Formula & Symmetry & Case & Functional & Remark & Result & experiment \\
\hline
B2 ThSb(110) surface & - & 10.8 Å film & r²SCAN & - & surface energy 0.76 J/m² & - \\
In$_{2}$AsSb(110) surface & Pmc2$_{1}$ & 11.6 Å film & PET-OMAD-S+D3(BJ) (machine-learned potential) & - & surface energy 0.63 J/m² & - \\
Re2SSe3 & P-1 & P substituting for Se (site 2 of 3), 1 in 18 & HSE06+D3(BJ) & doubtful: it includes the strain energy of another functional's geometry & substitution energy E$_{sub}$ 1.31 eV & - \\
TiNi$_{2}$ZnAl$_{4}$ & I4/mmm & Mo replacing Ti (Mo$_\text{Ti}$), 1 in 4 & optB88-vdW & - & D(E) averaged from about 0.4 eV below to about 0.4 eV above E$_{F}$ 0.350 states/eV per atom & - \\
HfPt$_{2}$S$_{6}$ & R$\bar{3}$ & 2D sheet, 1 layer & HSE06+D3 & - & calculated smallest valence-to-conduction band gap at the same k-point 2.517 eV; hole effective mass m$_{h}$* harmonically averaged over directions 0.833 m0 & - \\
Fe5Sn & P-3m1 & (10-10) surface, 14.2 Å film & HSE06 & - & D(E) averaged from about 0.2 eV below to about 0.2 eV above E$_{F}$ 0.256 states/eV per atom; near-E$_{F}$ spin polarization -12.22 %; maximum site-projected spin moment 3.077 μB & - \\
BaAu$_{6}$Si$_{8}$ & R$\bar{3}$ & Ge replacing Si (Ge$_\text{Si}$) (6-fold site), 1 in 16 & r²SCAN+SOC & - & substitution energy E$_{sub}$ 0.18 eV & - \\
ZrNiGe$_{2}$ & P4/nmm & neutral Zr-on-Ni antisite defect (Zr$_\text{Ni}$), 32-atom cell & BLYP & - & D(E) averaged from about 0.4 eV below to about 0.4 eV above E$_{F}$ 0.540 states/eV per atom & - \\
BaAu$_{2}$BiSb(100) surface & P4/nmm & 7.4 Å film & HSE06 & - & calculated band-gap energy 0.00 eV & - \\
Ga$_{8}$PAs$_{7}$ & I$\bar{4}$2m & Ge replacing Ga (Ge$_\text{Ga}$) (next to 3 As and 1 P), 1 in 16 & MS-PBEl & doubtful: it includes the strain energy of another functional's geometry & substitution energy E$_{sub}$ 1.35 eV & - \\
InAl2N3 & Imm2 & (100) surface, 9.6 Å film & optB86b-vdW & doubtful: it includes the strain energy of another functional's geometry & surface energy 2.13 J/m² & - \\
Ca$_{2}$NF(001) surface & Fd$\bar{3}$m & 12.3 Å film & r²SCAN+D3(BJ) & - & ionization energy 2.95 eV & - \\
PdIn & Pm-3m & Rh substituting for In, 25% Rh & r²SCAN & - & lattice constant a 3.219 Å; volume change per atom -4.292 % & - \\
Ba$_{2}$SrB$_{2}$O$_{6}$(100) surface & C2/m & 8.5 Å film & r²SCAN & - & calculated smallest valence-to-conduction band gap at the same k-point 3.414 eV & - \\
ScNb2B6 & P6/mmm & (10-10) surface, 9.3 Å film & PBEsol & - & surface energy 3.94 J/m² & - \\
PtNiAl$_{3}$(11$\bar{2}$0) surface & P3m1 & 8.2 Å film & r²SCAN+rVV10 & doubtful: it includes the strain energy of another functional's geometry & surface energy 1.89 J/m² & - \\
CdCN$_{2}$ & R$\bar{3}$m & vanadium replacing Cd, 25% V & HSE12s & - & calculated width of the largest electronic gap close to E$_{F}$ 2.569 eV; calculated highest occupied to lowest unoccupied eigenvalue gap 2.569 eV; net spin magnetization integrated over the cell 3 μB; maximum site-projected spin moment 2.680 μB & - \\
full-Heusler MnCu$_{2}$In(110) surface & - & 4.3 Å film & r²SCAN & - & work function 4.38 eV & - \\
SrFeRhAs$_{2}$ & I$\bar{4}$m2 & - & PET-OMat-S (machine-learned potential) & - & ΔH$_{f}$ -0.66 eV atom⁻¹ & - \\
Ti$_{5}$Rh$_{4}$Pt(101) surface & P4/mmm & 8.6 Å film & PBEsol & - & surface energy 2.45 J/m² & - \\
Cs$_{2}$RbMnO$_{4}$ & Imm2 & - & r²SCAN & - & maximum site-projected spin moment 1.555 μB & - \\
WC-type HfS & P-6m2 & - & HSE06 & - & D(E) averaged from about 0.4 eV below to about 0.4 eV above E$_{F}$ 0.062 states/eV per atom & - \\
In$_{3}$Al$_{2}$P$_{2}$As$_{3}$ & Imm2 & neutral As interstitial (As$_\text{i}$), 30-atom cell & PBEsol & - & calculated highest occupied to lowest unoccupied eigenvalue gap 0.000 eV & - \\
ZrTe$_{5}$ & Cmcm & Co replacing Zr (Co$_\text{Zr}$), 1 in 6 & r²SCAN+rVV10 & - & lattice constant a 3.986 Å; unit cell dimension b 14.84 Å; length of lattice vector c 13.62 Å; average nearest-neighbor distance at the 8-coordinate dopant site 2.887 Å; volume change per atom -0.846 % & - \\
Ni$_{4}$Cu$_{5}$ & I4/mmm & Mn replacing Ni (Mn$_\text{Ni}$), 1 in 12 & BEEF-vdW & - & D(E) averaged from about 0.4 eV below to about 0.4 eV above E$_{F}$ 0.925 states/eV per atom; near-E$_{F}$ spin polarization -14.42 %; net spin magnetization integrated over the cell 5.503 μB; maximum site-projected spin moment 3.436 μB & - \\
Ti$_{2}$VMo$_{2}$(0001) surface & R$\bar{3}$m & 9.0 Å film & HSEsol & - & D(E) averaged from about 0.2 eV below to about 0.2 eV above E$_{F}$ 0.799 states/eV per atom & - \\
MgSeO$_{3}$(100) surface & Pnma & 8.8 Å film & HSE06 & - & calculated band-gap energy 4.83 eV & - \\
V$_{3}$Mo$_{2}$Ru(101) surface & P4/mmm & 11.4 Å film & MACE-MPA-0 (machine-learned potential) & - & surface energy 3.13 J/m² & - \\
CaZn$_{11}$ & I4$_{1}$/amd & neutral Zn-site vacancy (V$_\text{Zn}$) (site 3 of 3), 24-atom cell, Ca-rich & LDA & doubtful: it includes the strain energy of another functional's geometry & E$_{f}$ 1.43 eV & - \\
CdSbP & C2 & Sn replacing Sb (Sn$_\text{Sb}$), 1 in 8 & SevenNet-0 (machine-learned potential) & - & substitution energy E$_{sub}$ 0.18 eV & - \\
BiSeI & P2$_{1}$/m & - & DD-PBE0 & - & calculated width of the largest electronic gap close to E$_{F}$ 1.875 eV; calculated highest occupied to lowest unoccupied eigenvalue gap 1.875 eV & BiSeI (SbSI type, Pnma): band gap 1.32 eV \\
Ca3ZnAl3Sn2 & P-62m & (10-10) surface, 6.3 Å film & r²SCAN & - & ⟨d$_{NN}$⟩ 2.879 Å; slab thickness d between the centres of the outermost atoms 5.253 Å; min. internuclear distance 2.725 Å & - \\